Calculated properties

InLa$_5$Se$_4$ (space group I4/m); SG4; average DOS within approximately ±0.2 eV of the Fermi level 0.478 states/eV per atom
Zn$_2$Ag$_5$ (space group P$\bar{1}$); SG4; average DOS within approximately ±0.2 eV of the Fermi level 0.267 states/eV per atom
Li$_3$Nb$_4$ (space group P6/mmm); WC; average DOS within approximately ±0.2 eV of the Fermi level 1.067 states/eV per atom
Pb3NiN2O (space group P4/mmm); revTPSS; average DOS within approximately ±0.2 eV of the Fermi level 0.483 states/eV per atom; spin polarization near E$_F$ -28.41 %; largest atomic spin magnetic moment 0.515 μB
V$_2$TaC$_2$ (space group Immm); r2SCAN; average DOS within approximately ±0.2 eV of the Fermi level 0.455 states/eV per atom
Pd$_6$ScSb (space group P4/mmm), +2.4% (100) biaxial strain; LAK; average DOS within approximately ±0.2 eV of the Fermi level 0.375 states/eV per atom
InZnPt$_2$Mg$_2$ (space group P$\bar{4}$m2), at a pressure of 8 GPa; PBEsol; average DOS within approximately ±0.2 eV of the Fermi level 0.402 states/eV per atom
δ-SnAu (space group P6$_3$/mmc), +1.5% [0001] uniaxial strain; r2SCAN; average DOS within approximately ±0.2 eV of the Fermi level 0.322 states/eV per atom; mean carrier speed at the Fermi energy 11.97 10⁵ m/s